We ran harmonic transition-state theory on r2SCAN+rVV10//rev-vdW-DF2 on the dissociation RuO(Me-amd)* → RuO* + Me-amd* on the Ru(10$\bar{1}$1) surface (Me-amd: N,N'-dimethylacetamidinate) (remark: the same calculation in rev-vdW-DF2 missed its lab check on barriers) and found that its log10(k$_1$/s⁻¹), forward step, T = 200 °C is 7.1, its log10(k$_1$/s⁻¹), forward step, T = 300 °C is 8.3, its log10(k$_1$/s⁻¹), forward step, T = 400 °C is 9.2 and its log10 of the reverse rate constant in s⁻¹ at 300 °C, per site at unit coverages is 7.4.

When HCl on the (110) surface of molybdenum precovered with 8.0 chlorine atoms per nm² (slab cell with a surface area of 1.12 nm²) is calculated with rev-vdW-DF2 (remark: this method missed its lab check on clean surfaces; an adsorbed state may be short-lived; it binds differently on the clean surface), the coverage-induced change in adsorption energy from the clean surface (positive if weaker) is 0.17 eV.

When LuNiAl2 [Cmcm] (r2SCAN structure, axes a < c < b) is calculated with HSE06 + Boltzmann transport with a constant relaxation time (remark: the same calculation in r2SCAN missed its lab check on Hall coefficients for a constant mean free path; a component's sign depends on the scattering that is assumed; so anisotropic that a polycrystal's value can lie far from the mean), the normal Hall coefficient at 295 K (low field along a, negative for n-type conduction) is -0.311 ×10⁻¹⁰ m³/C, the ordinary low-field Hall coefficient R$_H$ for B ∥ b at 295 K (negative for electrons) is 2.32 ×10⁻¹⁰ m³/C, the ordinary part of the weak-field Hall coefficient at 295 K for H//c (R$_H$ < 0 if electron-like) is 3.04 ×10⁻¹⁰ m³/C and the low-field ordinary Hall constant at 295 K, averaged over field directions (positive if hole-like) is 1.68 ×10⁻¹⁰ m³/C.

When a w-AlN(0001) capacitor (Al(111) electrodes, shorted, V = 0) (6 cation planes in the film, lattice mismatch taken up by straining the fcc aluminum, sharp-interface monodomain model) is calculated with RPBE on r2SCAN+rVV10 geometries (remark: the same calculation in r2SCAN+rVV10 missed its lab check; the film is so thin that its interfaces distort its middle; an electrode reconstructed; includes any change in the interface's bonding), the n-type SBH difference between polarization states (away from minus toward the electrode) is -0.09 eV.

When Mg on Hf's site in monoclinic HfO2 [P21/c] (net spin 1 μB at charge +1 and 0 μB at charge 0) is calculated with HSE06 hybrid DFT (remark: the same atoms are lower as another defect; such energies were too low in their lab check), the vertical emission energy for radiative electron capture at charge state +1 is 3.62 eV.

We ran HSE06-D3(BJ)//r2SCAN+rVV10 on the ligand transfer F* + SiCl2(CH3)2 → Cl* + SiFCl(CH3)2, which hands Cl to a top Al atom (originally bonded to 5 F) on AlF$_3$ in the amorphous phase (1.39 nm² slab cell) (remark: not checked against measurements; one site of one small amorphous model) and found that its binding energy of the reactant on the surface before reaction (negative if bound) is -1.11 eV, its reaction energy at infinite separation of both reactants and products is -0.14 eV, its energy change from the separated reactants to the products as adsorbed, desorption not included is -0.53 eV and its desorption energy of the gaseous reaction product is 0.39 eV.

We ran r2SCAN+rVV10+SOC on N adatom on free-standing monolayer h-BN (remark: the conduction band edge is a weakly bound state; such values missed their lab check) and found that its donor level (+/0) below E$_c$ is 5.39 eV and its acceptor level (0/-) below E$_c$ is 3.21 eV.

We ran r2SCAN + transition-state theory with a kT/h prefactor on a Si dangling bond (backed by three O) near the interface of SiO2 on Si(001) (model 2) (2.6 Å into the amorphous SiO2 from interface 1, total charge 0, reaction: Si• + HF → Si-F + H) (remark: one path at one site in one model; the released atom ends up bonded, not free; the reactants have a lower arrangement; not checked against measurements) and found that its log10(k$_{forward}$ [s⁻¹]), ZPE included, at 125 °C is 9.9 and its log10(k$_{forward}$ [s⁻¹]), ZPE included, at 400 °C is 11.4.

When a Si atom (bonded to 3 Si at 2.37 to 2.39 Å; 3.8 Å from the defect's centre; 0.3 Å into the Si from the Si/SiO2 interface at the channel's lower face) at interstitial H (charge -1; 2.3 Å into the amorphous SiO2 from the SiO2/HfO2 interface nearest the channel's lower face) in a stack of HfO2/SiO2 on Si(110) is calculated with r2SCAN ΔSCF on HSE06 geometries (remark: atoms' shifts narrowly missed their lab check; one small model of the interface; a bond of the stack has broken; the frozen core made Si's shifts 12% too large in test molecules), the change in the same atom's Si 2p binding energy on introducing the defect is -1.47 eV.

When a Zn atom (neighbours O at 1.90, 1.94, 1.95 and 2.07 Å; nearest metal In at 2.97 Å; 4.34 Å from the defect) at interstitial H (charge 0; as H on metal; nearest metals Zn at 1.7 Å, In at 2.1 Å, Zn at 3.0 Å, Zn at 3.3 Å and In at 3.4 Å) in amorphous In-Zn oxide (In:Zn = 2:1) is calculated with HSE06 on r2SCAN geometries (remark: a learned potential made the glass; the structure isn't a minimum in HSE06; this form is never the stable one in HSE06), the s-orbital spin population in the atom's PAW sphere is 0.001 electrons, the p-orbital spin population in the atom's PAW sphere is 0.007 electrons and the atomic d spin population ρ$_d$ within the PAW radius is 0.009 electrons.

We ran optB88-vdW//r2SCAN+rVV10 on the reaction HCOOH → O2CH* + H* (by O-H scission, opening one of the surface's Si-O bonds) on a-SiO$_2$ slab with 4.1 surface OH per nm² (in-plane cell area 1.45 nm²) (remark: r2SCAN+rVV10 missed its lab check on barriers; a lower path may exist; one patch of a glass that a learned potential made; the slab has a lower form) and found that its activation energy from the adsorbed state is 1.18 eV and its saddle-point energy relative to the isolated reactants is 0.24 eV.

When O vacancy in the vicinity of the a-SiO$_2$/a-HfO$_2$ interface (0.8 Å into the amorphous SiO2 from interface 1, total charge +1, reaction: H in the O vacancy → the vacancy + H on a nearby anion) is calculated with HISS (remark: one path at one site in one model; not checked against measurements), the E$_a$ (forward) is 1.28 eV, the barrier height for the reverse reaction is 1.93 eV and the reaction energy (negative = exothermic) is -0.65 eV.

When gaseous SiF3(OH) (name: trifluoro(hydroxy)silane) is calculated with binary-encounter-Bethe (BEB) theory on Hartree-Fock orbitals with an ωB97M-V threshold (remark: not checked against measurements), the total electron-impact ionization cross section at 15 eV is 0.0503 Å², the total electron-impact ionization cross section at 20 eV is 0.485 Å², the total electron-impact ionization cross section at 30 eV is 2.44 Å², the total electron-impact ionization cross section at 50 eV is 4.74 Å², the total electron-impact ionization cross section at 70 eV is 5.79 Å² and the total electron-impact ionization cross section at 100 eV is 6.31 Å².

When the gas-phase dissociative ionization e⁻ + TiCl3(NHMe) → TiCl2(NHMe)⁺ + Cl + 2 e⁻ is calculated with CCSD(T)//ωB97X-D3(BJ) (remark: not checked against measurements; some of this molecule's thresholds have a large triples correction), the reaction threshold energy from thermochemistry at 0 K is 11.91 eV.

When the aqueous cleavage of the Ga-O bond of Ga(OH)2(H2O)-OSi(OH)3 (a cluster model of a silicate of Ga) by OH⁻ (3 further explicit waters, etchant at 1 mol/L, hydrolysis) is calculated with ωB97M-V/SMD//B3LYP-D4 (remark: this method missed its lab check; the metal has fewer neighbors than in many solids, so may react far more easily than its film; the metal may hold too few waters; ωB97M-V's barriers on metals are below measured ones; forms with a further bridge, which can be much lower, were left out), the gas-phase electronic term ΔE‡_gas of the Gibbs energy of activation at 25 °C is 94.3 kJ/mol, the contribution of implicit solvation to the free energy of activation at 25 °C is -5.9 kJ/mol, the zero-point energy contribution to the Gibbs free energy of activation at 25 °C is -22.7 kJ/mol, the thermal enthalpy term in the activation free energy at 25 °C is -2.2 kJ/mol and the entropic contribution (−TΔS‡) to the Gibbs free energy of activation at 25 °C is 3.6 kJ/mol.

We ran PBE0-D3(BJ) on the gas-phase reaction WO2(OH)2 → WO2(OH) + OH and found that its W-L bond length in the reactant (L = leaving ligand, bound through O) is 1.875 Å, its total Wiberg-Mayer bond index to the leaving ligand is 0.89, its inverse compliance constant of the breaking bond is 442 N/m, its net charge on the dissociating ligand in the undissociated reactant from Bader analysis is -0.55 e and its D$_e$ to unrelaxed fragments is 512 kJ/mol.

We ran ωB97M-V//ωB97X-D3(BJ) on the gas-phase dissociation Ir(allyl)(CO)2⁺ → Ir(CO)2⁺ + allyl (remark: not checked against measurements; a ground state's spin is unsure) and found that its dissociation energy (T = 0 K) is 4.00 eV.

When the reaction AsH2* + H* → AsH* + H2(g) (elimination from an adsorbed fragment; the group's H leaves with the other site's H) at neighbouring atoms of two dimers in one row (Si-AsH2 and Si-H) on otherwise H-covered Si(001)-2×1 (2.36 nm² cell) is calculated with r2SCAN+rVV10 (remark: not checked against measurements; its electronic state is in doubt; the path's product lies well above the lowest), the overall reaction energy, products separated is 2.05 eV and the energy cost of desorbing the gaseous product from the surface is 0.02 eV.

When a fluorine–phosphorus defect pair (F$_{\mathrm{C}}$–P$_{\mathrm{C}}$) in 4H-silicon carbide [P6$_3$mc, hexagonal] (polytype 4H, defect charge 0, C position with 4-fold Si coordination at 1.89 Å) is calculated with r2SCAN meta-GGA (remark: such values missed their lab check; the frozen core may make Si's shifts 10 to 20% too large), the initial-state chemical shift of the silicon 2p binding energy for one atom 3.6 Å from the centre of the defect, referenced to the perfect lattice is 0.05 eV.

We ran harmonic transition-state theory on optB88-vdW//rev-vdW-DF2 on breakdown of CCHCHCCC already adsorbed on Al/Ir-terminated IrAl(110) into CCHCHC* and C2* (remark: the same calculation in rev-vdW-DF2 missed its lab check on barriers) and found that its log10(k$_1$/s⁻¹), forward step, T = 200 °C is -5.8, its log10(k$_1$/s⁻¹), forward step, T = 300 °C is -2.5, its log10(k$_1$/s⁻¹), forward step, T = 400 °C is -0.2 and its log10 of the reverse rate constant in s⁻¹ at 300 °C, per site at unit coverages is -0.5.

We ran RPBE on Au (gold) [Fm$\bar{3}$m, cubic] (under (111)[$\bar{1}$$\bar{1}$2] shear, all other stress components relaxed) (remark: the same calculation in r2SCAN missed its lab check; in r2SCAN an instability sets in before the peak) and found that its τ$_{ideal}$ (true shear stress, first peak) is 1.58 GPa.

We ran r2SCAN+rVV10//rev-vdW-DF2 on atomic F on the mixed Al/Co-terminated CoAl(110) surface (remark: the same calculation in rev-vdW-DF2 missed its lab check on binding energies; the slab's lower magnetic state isn't used) and found that its harmonic-oscillator adsorption free energy at 10 Pa, 200 °C is -3.68 eV, its harmonic-oscillator adsorption free energy at 10 Pa, 300 °C is -3.47 eV and its harmonic-oscillator adsorption free energy at 10 Pa, 400 °C is -3.27 eV.

When an O atom (bonded to 1 In, 1 Ga and 1 Zn; 2.84 Å from the defect) at an O vacancy (charge 0; the missing O was bonded to 1 Ga and 2 Zn; nearest metals Zn at 1.6 Å, Ga at 1.7 Å, Zn at 1.8 Å, Zn at 2.7 Å and Zn at 3.3 Å) in non-crystalline InGaZnO$_4$ is calculated with HSE06 on r2SCAN geometries (remark: such values missed their lab check; a learned potential made the glass), the ¹⁷O NMR quadrupolar coupling parameter C_Q is 3.17 MHz.

We ran harmonic transition-state theory on optB88-vdW//rev-vdW-DF2 on WBr5(a) → WBr4(a) + Br(a) on the W(110) facet (remark: the same calculation in rev-vdW-DF2 missed its lab check on barriers; it probably has a faster way to split; further bonds break past the saddle) and found that its log10(k$_1$/s⁻¹), forward step, T = 200 °C is 12.0, its log10(k$_1$/s⁻¹), forward step, T = 300 °C is 12.0, its log10(k$_1$/s⁻¹), forward step, T = 400 °C is 12.1, its log10 of the reverse rate constant in s⁻¹ at 300 °C, per site at unit coverages is 2.2 and its base-10 logarithm of the reactive sticking coefficient at 300 °C is 0.0.